Calculated properties

According to r2SCAN+rVV10, vacancy–substitutional complex V_S–Si_Mo in a freestanding 2H-MoS2 sheet (remark: not checked against measurements) has a formation energy when neutral (from diamond-structure Si, bcc Mo and α-S) of 5.21 eV.

According to r2SCAN+rVV10, B-site silicon with a neighboring hydrogen adatom in a substrate-free single layer of h-BN (remark: depends on the cell's size; a lower bound, as the guest's own compounds aren't counted; not checked against measurements) has a formation energy when neutral (B-rich, with Si from diamond-structure Si and H from H2 gas) of 1.19 eV and a formation energy when neutral (N-rich, with Si from diamond-structure Si and H from H2 gas) of -1.50 eV.

According to hybrid DFT (HSE06), Ti_W point defect in 1L Janus WSSe (2H), free-standing (remark: not checked against measurements) has a formation energy when neutral (from hcp Ti and bcc W) of -0.51 eV.

According to hybrid DFT (HSE06), Pb substitutional at the W site of freestanding single-layer 2H-WSe2 (remark: not checked against measurements) has a formation energy when neutral (from fcc Pb and bcc W) of 5.75 eV.

At the r2SCAN+rVV10 level, substitutional Al on the Se site in freestanding InSe monolayer (remark: a lower bound, as the guest's own compounds aren't counted; not checked against measurements) shows a formation energy when neutral (In-rich, with Al from fcc Al) of 2.34 eV and a formation energy when neutral (Se-rich, with Al from fcc Al) of 3.54 eV.

According to rev-vdW-DF2, Mg substitutional at the Mo site of freestanding single-layer 2H-MoSe2 (remark: a lower bound, as the guest's own compounds aren't counted; not checked against measurements) has a formation energy when neutral (Mo-rich, with Mg from hcp Mg) of 2.95 eV and a formation energy when neutral (Se-rich, with Mg from hcp Mg) of 1.10 eV.

According to r2SCAN+rVV10, an adatom of I on free-standing monolayer 2H-MoTe2 (remark: not checked against measurements) has a formation energy when neutral (from solid I) of 0.54 eV.

At the hybrid DFT (HSE06) level, an adatom of W on free-standing monolayer WS2 (2H) under 4% biaxial tension (remark: the adatom has sunk in, nearly as a split interstitial; the same atoms are lower as another defect; not checked against measurements) shows a formation energy when neutral (from bcc W) of 5.41 eV, a formation energy when neutral (W-rich) of 5.41 eV and a formation energy when neutral (S-rich) of 8.00 eV.